Computed values

GdAlO₃ perovskite | DFT (r2SCAN) | Gd RMS displacement per axis at 0 K: 0.030 Å | Al RMS displacement per axis at 0 K: 0.041 Å | O RMS displacement per axis at 0 K: 0.052 Å
ZnIn2VO6 [P1], at 300 K | r²SCAN+U | cubic force at classical thermal amplitudes (% of harmonic): 16 | four-phonon percentage of the total scattering rate of heat-carrying phonons: 8 | off-diagonal contribution to lattice thermal conductivity in percent: 6
monoclinic calcium cobalt scandium oxide (Ca₅Co₂Sc₂O₁₂) [No. 5] | r²SCAN+U and HSE06 | elastic stiffness constant C44: 56.5 GPa | elastic stiffness constant C55: 95.0 GPa | elastic stiffness constant C66: 66.5 GPa | elastic stiffness constant C15: 57.1 GPa | elastic stiffness constant C25: -2.7 GPa | elastic stiffness constant C35: 18.8 GPa
monoclinic LaMnOTe₂ [No. 12] | DFT (r2SCAN) | La RMS displacement per axis at 298 K: 0.095 Å | Mn RMS displacement per axis at 298 K: 0.103 Å | O RMS displacement per axis at 298 K: 0.101 Å | Te RMS displacement per axis at 298 K: 0.102 Å